Calculated properties

Ta4Al23 (space group P63/mmc), on the lattice of V4Al23 by SevenNet-0 (machine-learned potential) (remark: without LO-TO splitting) → top optical phonon 439 cm⁻¹
YCrPd₆ (space group P4/mmm) by GGA-PBEsol (remark: not the ground state; without LO-TO splitting) → top optical phonon 212 cm⁻¹